When a Ga atom (bonded to 4 O; 2.87 Å from the defect) at an O vacancy holding one H (charge +1; as H on metal; the missing O was bonded to 1 Ga and 2 Zn; nearest metals Ga at 1.5 Å, Zn at 2.0 Å, Zn at 2.6 Å, Ga at 2.9 Å and Ga at 2.9 Å) in melt-quenched amorphous InGaZnO4 (quench rate 3 K/ps) is calculated with r2SCAN (remark: such values missed their lab check; a learned potential made the glass; includes a lasting rearrangement of the glass), the ⁷¹Ga NMR quadrupolar coupling parameter C_Q is -13.5 MHz and the EFG asymmetry parameter η is 0.60. We ran HSE06 ΔSCF on r²SCAN+rVV10 geometries on an F atom (in F2N; bonded to N; one of 2 alike) of reacted NF3 (split into CH3F2N (with CH3 from the slab, with no bond to the surface) and F (on Si)) on CH3-terminated α-cristobalite SiO2(101) (4.9 Si-CH3/nm²) (adsorbed at a surface density of 0.61 × 10¹⁴ per cm²) (remark: not checked against measurements; other products may be lower) and found that its F 1s XPS chemical shift referenced to the F atom bonded to N in the free NF3 molecule is -2.88 eV.